Crystal & Symmetry & Theory & Im(ñ) of the film at 193 nm & Optical constant n of the film at a wavelength of 193 nm \\
\hline
Mg$_{5}$Ag$_{4}$Bi & P4/mmm & r2SCAN, with independent particles & 1.54 & 0.64 \\